First-principles data

MoCl5 adsorbed on a full inhibitor layer of aniline (bound by aniline → C6H6N* + ½ H2; 2.0 per nm²), less one molecule per cell, on pristine W(110) (1.48 nm² cell) was studied in r²SCAN+rVV10, where its shortest distance from the molecule's Mo to the surface's W equals 2.64 Å, its shortest distance from the molecule's Cl to the surface's W equals 2.46 Å, its precursor Mo height relative to the top of the undisturbed layer (highest heavy atom) equals -0.1 Å and its sum of the Bader net atomic charges over the adsorbed molecule equals -1.89 e.